Simulation summary

orthorhombic Sc₃IrB₇ in Cmcm, No. 63, 193Ir Mössbauer parameters / r²SCAN / Ir Mössbauer isomer shift with respect to iridium metal: 0.43 mm/s
CaIrIn4 in Pmma, 193Ir Mössbauer spectrum / r²SCAN / Ir Mössbauer isomer shift with respect to iridium metal: -0.41 mm/s
Co3Ir2 in R-3m, 193Ir Mössbauer spectrum / r²SCAN / Ir Mössbauer isomer shift with respect to iridium metal: 0.72 mm/s
rhombohedral AgIrF₆ in R3̄, No. 148, 193Ir Mössbauer parameters / r²SCAN / Ir Mössbauer isomer shift with respect to iridium metal: -0.76 mm/s
tetragonal VWRhIr in I4̄m2, No. 119, 193Ir Mössbauer parameters / r²SCAN / Ir Mössbauer isomer shift with respect to iridium metal: 1.34 mm/s
EuIr4In2Ge4 in I-42m, 193Ir Mössbauer spectrum / r²SCAN / Ir Mössbauer isomer shift with respect to iridium metal: -0.36 mm/s
orthorhombic YIrZn in Cmcm, No. 63, 193Ir Mössbauer parameters / r²SCAN / Ir Mössbauer isomer shift with respect to iridium metal: 1.15 mm/s
orthorhombic NiRh₁₄Ir in Amm2, No. 38, 193Ir Mössbauer parameters / r²SCAN / Ir Mössbauer isomer shift with respect to iridium metal: 0.77 mm/s
monoclinic IrAuSb₄ in P2₁/c, No. 14, 193Ir Mössbauer parameters / r²SCAN / Ir Mössbauer isomer shift with respect to iridium metal: -0.37 mm/s
orthorhombic BaIr₂Al₅ in Immm, No. 71, 193Ir Mössbauer parameters / r²SCAN / Ir Mössbauer isomer shift with respect to iridium metal: 1.23 mm/s
monoclinic Mg₄IrIn in C2/c, No. 15, 193Ir Mössbauer parameters / r²SCAN / Ir Mössbauer isomer shift with respect to iridium metal: 1.05 mm/s
orthorhombic Ta₆Nb₅Ir in Immm, No. 71, 193Ir Mössbauer parameters / r²SCAN / Ir Mössbauer isomer shift with respect to iridium metal: 1.15 mm/s
rhombohedral LaIrPd₂Al₄ in R3̄m, No. 166, 193Ir Mössbauer parameters / r²SCAN / Ir Mössbauer isomer shift with respect to iridium metal: 0.16 mm/s
monoclinic Li₄IrTcO₆ in C2, No. 5, 193Ir Mössbauer parameters / r²SCAN / Ir Mössbauer isomer shift with respect to iridium metal: -1.16 mm/s
Mg3RhIr2Sn3 in P-62m, 193Ir Mössbauer spectrum / r²SCAN / Ir Mössbauer isomer shift with respect to iridium metal: -0.23 mm/s
monoclinic Rb₃NaIrO₄ in C2/c, No. 15, 193Ir Mössbauer parameters / r²SCAN / Ir Mössbauer isomer shift with respect to iridium metal: 1.83 mm/s
tetragonal CaTi₂Ir₂ in I4/mmm, No. 139, 193Ir Mössbauer parameters / r²SCAN / Ir Mössbauer isomer shift with respect to iridium metal: 2.95 mm/s
Mg2RhIr in Fm-3m, 193Ir Mössbauer spectrum / r²SCAN / Ir Mössbauer isomer shift with respect to iridium metal: -0.13 mm/s / quadrupole splitting ΔE_Q of Ir: 0.00 mm/s
orthorhombic CoIr in Pnma, No. 62, 193Ir Mössbauer parameters / r²SCAN / Ir Mössbauer isomer shift with respect to iridium metal: 0.64 mm/s
monoclinic Ca₂Ag₂IrO₆ in C2/m, No. 12, 193Ir Mössbauer parameters / r²SCAN / Ir Mössbauer isomer shift with respect to iridium metal: 0.74 mm/s
orthorhombic Ni₂IrZn₈ in Cmmm, No. 65, 193Ir Mössbauer parameters / r²SCAN / Ir Mössbauer isomer shift with respect to iridium metal: -0.11 mm/s
La3Ir2B2N3 in I4/mmm, 193Ir Mössbauer spectrum / r²SCAN / Ir Mössbauer isomer shift with respect to iridium metal: 0.72 mm/s
tetragonal Mg₆Ir₂Zn in P4₂/mnm, No. 136, 193Ir Mössbauer parameters / r²SCAN / Ir Mössbauer isomer shift with respect to iridium metal: 0.51 mm/s
tetragonal LaIrSn₃ in I4mm, No. 107, 193Ir Mössbauer parameters / r²SCAN / Ir Mössbauer isomer shift with respect to iridium metal: -0.49 mm/s